Computed values

Calculations on the (0001) surface plane of BaAu₃Bi₃ [P6₃/m, no. 176] (12.0 Å film) with DFT (PBEsol) yield an E_vac − EF of 3.8 eV.